Computed values

| crystal | space group | system | functional | remark | result |
|---|---|---|---|---|---|
| Ni2SnBi | P-3m1 | 4 + 4 superlattice | LAK | - | DOS near EF (about ±0.4 eV) 0.517 states/eV per atom |
| NbTiZrN3 | P3m1, No. 156 | - | DFT (PBE) | - | DOS near EF (about ±0.4 eV) 0.397 states/eV per atom |
| ordered Ta0.5Nb0.5C | Pmm2, No. 25 | - | LAK | - | DOS near EF (about ±0.4 eV) 0.707 states/eV per atom |
| ordered Zr0.5Ti0.5ClF | P-3m1, No. 164 | 2:2 superlattice | DFT (LDA) | - | DOS near EF (about ±0.4 eV) 0.821 states/eV per atom; degree of spin polarisation around EF 27.38 %; largest local spin magnetic moment μ_spin 0.818 μ_B |
| SnCu2Mg | P6_3/mmc, No. 194 | - | DFT (PBEsol) | - | DOS near EF (about ±0.4 eV) 0.265 states/eV per atom |
| PdCoGeSi | Pm | - | DFT (PBE) | - | DOS near EF (about ±0.4 eV) 0.374 states/eV per atom |
| CuGeO2 | P3m1, No. 156 | - | DFT (PBE) | doubtful: the average over energy may be far from the value at the Fermi level itself, and can even change the other way | DOS near EF (about ±0.4 eV) 0.607 states/eV per atom; degree of spin polarisation around EF -23.99 % |
| HfMgZn4 | F-43m | 1 + 1 superlattice | DFT (PBEsol) | doubtful | DOS near EF (about ±0.4 eV) 0.578 states/eV per atom |
| In2Ga2P2BiSb | P3m1, No. 156 | 2:2 superlattice | DFT (PBEsol) | - | DOS near EF (about ±0.4 eV) 0.248 states/eV per atom |
| SnSb | P6/mmm, No. 191 | 3:3 superlattice | DFT (PBEsol) | - | DOS near EF (about ±0.4 eV) 0.534 states/eV per atom |
| NbMoSe4 | P-6m2 | - | optB88-vdW | doubtful | DOS near EF (about ±0.4 eV) 0.393 states/eV per atom |
| NbZrHfN3 | P3m1, No. 156 | - | DFT (r2SCAN) | - | DOS near EF (about ±0.4 eV) 0.343 states/eV per atom |
| TiGaAl2Sb2As2 | P-4m2 | 2 + 2 superlattice | DFT (PBE) | doubtful | DOS near EF (about ±0.4 eV) 0.404 states/eV per atom; degree of spin polarisation around EF 77.86 % |
| Co2Rh2Ru2TiTa | Pmmm, No. 47 | 1:1 superlattice | DFT (PBE) | - | DOS near EF (about ±0.4 eV) 1.034 states/eV per atom |
| Mo2AsPO | P2/m, No. 10 | 1:1 superlattice | DFT (PBEsol) | - | DOS near EF (about ±0.4 eV) 0.645 states/eV per atom |
| ordered Hf0.5Zr0.5SSe0.5Te0.5 | Cm, No. 8 | 1:1 superlattice | DFT (LDA) | - | DOS near EF (about ±0.4 eV) 0.197 states/eV per atom |
| Ir2RuW | Pmm2, No. 25 | - | DFT (PBEsol) | - | DOS near EF (about ±0.4 eV) 0.612 states/eV per atom |
| ordered Pt3Sb0.5As0.5 | P4/nmm, No. 129 | 2:2 superlattice | vdW-DF-C09 | - | DOS near EF (about ±0.4 eV) 0.469 states/eV per atom |
| Ta2CN | P-62m, No. 189 | 1:1 superlattice | DFT (PBEsol) | - | DOS near EF (about ±0.4 eV) 0.341 states/eV per atom |
| hexagonal NiFeGe | - | - | DFT (r2SCAN) | - | DOS near EF (about ±0.4 eV) 0.710 states/eV per atom; degree of spin polarisation around EF -57.53 %; largest local spin magnetic moment μ_spin 2.854 μ_B |
| Nb5TaC6 | P-62m, No. 189 | - | rSCAN | - | DOS near EF (about ±0.4 eV) 0.417 states/eV per atom |
| WTiSe4 | P-6m2, No. 187 | - | rev-vdW-DF2 | - | DOS near EF (about ±0.4 eV) 0.334 states/eV per atom |
| NiFeSeTe | P3m1, No. 156 | 3:3 superlattice | RPBE | - | DOS near EF (about ±0.4 eV) 0.968 states/eV per atom; degree of spin polarisation around EF -33.61 %; largest local spin magnetic moment μ_spin 2.392 μ_B |
| LiB | P63/mmc | - | DFT (r2SCAN) | - | DOS near EF (about ±0.4 eV) 0.122 states/eV per atom |